hydroxylated bixbyite Y<sub>2</sub>O<sub>3</sub>(111) surface with a bridging OH density of 3.1 nm⁻², reaction O-H* + O-Y(C5H5)2* → (O)2Y(C5H5)* + CpH (later ligand exchange; following O-H* + YCp3 → O-Y(C5H5)2* + CpH; the grafted Y is bonded to one O and one OH of the surface), 1.94 nm² cell / ωB97M-V//r2SCAN+rVV10 (remark: not checked against measurements; includes a rearrangement after desorption) / energy required to desorb the gaseous product -0.15 eV